DFT results

Compound, Case, Functional, Remark, Length of the new Hf-N bond in the product [Å]
β-Si3N4(0001) slab carrying 6.0 OH and 6.0 NH surface groups per nm², "reaction N-H* + HfCl4 → N-HfCl3* + HCl, supercell area of 1.50 nm²", r2SCAN+rVV10, other bonds change too; the slab has a lower form, 2.11